Simulation summary

Sc<sub>3</sub>Al<sub>2</sub>InN<sub>6</sub> (space group P31m, No. 157)
functional: PET-OMat-S (machine-learned potential)
incompressibility: 146 GPa

LiInO<sub>2</sub> (space group R-3m, No. 166)
functional: DFT (PBEsol)
incompressibility: 102 GPa